Computed values

HISS predicts that extra O atom at an interstitial site near the amorphous Hf₀.₅Zr₀.₅O₂/amorphous SiO₂ interface (1.2 Å inside a-Hf₀.₅Zr₀.₅O₂ from interface 1, Zr coordination number 3 (q = +1) and 3 (q = -2)) (remark: one site in one model; a metastable level in HSE06; includes a wider rearrangement of the stack; the defect moves or rebonds away from this site; the same calculation in HSE06 missed its lab check) has an ε(-1/-2) − E_VBM, a-Hf₀.₅Zr₀.₅O₂ of 1.71 eV.